| compound | case | theory | remark | result |
|---|---|---|---|---|
| a-SiO₂ (4.1 OH/nm²) | reaction O-H* + (O)2Ta(NMe2)3* → (O)3Ta(NMe2)2* + HNMe2 (later ligand exchange; following O-H* + Ta(NMe2)5 → O-Ta(NMe2)4* + HNMe2 and then O-H* + O-Ta(NMe2)4* → (O)2Ta(NMe2)3* + HNMe2; the grafted Ta is bonded to two O of the surface), 1.45 nm² cell | r2SCAN+rVV10 | one patch of a glass that a learned potential made; charges from the smooth valence density | net charge on the reacting O atom from Bader analysis of the transition state -1.50 e; net charge on the reacting H atom from Bader analysis of the transition state 0.58 e; net charge on the reacting Ta atom from Bader analysis of the transition state 2.72 e; net charge on the reacting N atom from Bader analysis of the transition state -1.29 e |
| bixbyite Y₂O₃(111) with a bridging hydroxyl coverage of 3.1 OH/nm² | reaction O-H* + Y(MeCp)3 → O-Y(MeCp)2* + MeCpH (first ligand exchange), 1.94 nm² cell | r2SCAN+rVV10 | - | qB(reacting O, TS) -1.38 e; qB(reacting H, TS) 0.36 e; qB(reacting Y, TS) 2.01 e |